DFT results

Pt_i in amorphous Ru37Ta37N26, atom relaxed after insertion at the largest voids, unweighted mean over sites / DFT-r2SCAN (remark: a learned potential made the glass) / Bader charge of Pt (at rest): -1.26 e / Bader volume of Pt (at rest): 20.6 Å³ / magnetic moment of Pt (at rest): 0 μB / distance from Pt to its nearest atom (at rest): 2.49 Å
bare Si(111), with adatoms and rest atoms (2×2), C atom (in CH3; bonded to 3 H, and to Si of the surface; one of 2 alike) of reacted InMe3 (split into CH3In (on Si) and 2 × CH3 (on Si)), at a coverage of 0.65/nm² / r²SCAN+rVV10 (remark: the real surface's full reconstruction is left out; other products may be lower) / bond length C-H: 1.09 Å / bond length C-Si (to the surface): 1.89 Å / height above the adsorbate-free surface's top heavy atom: 0.8 Å
SnF4(001), reaction SnBr* + F* + HBr(g) → SnBr2* + HF(g) at a top Sn atom (originally bonded to 6 F), 1.65 nm² cell / RPBE//r²SCAN+rVV10 (remark: not checked against measurements; a state may be metastable) / reaction energy of the ligand's uptake: 0.64 eV
the reaction Ru(acac)3* → Ru(CH3C(O)CC(CH3)O)(acac)2* + H* on Al-terminated RuAl(100) precovered with 1.9 CH3CH(CH2)CH3 per nm², 1.61 nm² cell, acac: acetylacetonate / RPBE//rev-vdW-DF2 / activation barrier from the adsorbed reactant: 2.44 eV / energy of the transition state less that on the clean surface, both relative to the gas: 0.16 eV
ordered Hf0.5Zr0.5O2 [Pc], Y(Hf)–H(i) center, polar orthorhombic phase, Hf and Zr in alternate (001) planes, charge -1, spin 1/2, about C1 symmetry, nucleus: Zr with 7 O at 2.03 to 2.30 Å, 3.55 Å from the atom with the most spin / DFT-HSE06 (remark: hardly checked against measurements for such a metal; this charge is never the stable one; much of the isotropic part may be the PAW potential's error; the isotropic part is numerically unsure by about 3 MHz; the orbital term is left out, and may be large; the isotropic part lacks core polarization) / principal ⁹¹Zr hyperfine value (smallest in size): -10.5 MHz / principal ⁹¹Zr hyperfine value (middle in size): -11.6 MHz / principal ⁹¹Zr hyperfine value (largest in size): -13.2 MHz
a 4-atom In cluster on bare NiAl(110), lowest flat-lying form / r²SCAN+rVV10 / shortest In-In distance within the cluster: 3.08 Å / shortest distance to a surface Ni atom: 2.64 Å / net Bader charge on the cluster: 0.68 e / net Hirshfeld spin moment on the cluster: 0.0 μB / adhesion energy against the free cluster frozen in this shape (positive if bound): 7.35 eV
RhH2Cl···H2 precursor complex on the gas-phase protolysis pathway to RhH3 + HCl, in the singlet electronic state / ωB97X-D3(BJ) / Rh-Cl distance (bond that the reaction breaks): 2.22 Å / Rh-Cl Mayer bond order (bond that the reaction breaks): 0.92 / H-H distance (bond that the reaction breaks): 0.88 Å / H-H Mayer bond order (bond that the reaction breaks): 0.55 / Rh-H distance (bond that the reaction forms): 1.67 Å / Rh-H Mayer bond order (bond that the reaction forms): 0.42
GeS2 (amorphous), reaction S-S + H2O → S-OH + H-S of one molecule with one S-S bond, at one 2.05 Å bond picked for a low product, with the attacked S bonded to 2 S, and the leaving S to 1 S and 1 Ge at an angle of 98° to the bond / r²SCAN+rVV10 (remark: a learned potential made the glass) / zero-point correction to the energy of the molecule beside the bond before it reacts (relative to the free gas and the empty glass): 0.05 eV / zero-point correction to the transition-state energy (relative to the free gas and the empty glass): 0.00 eV / zero-point correction to the reaction energy (from the free gas and the empty glass): 0.01 eV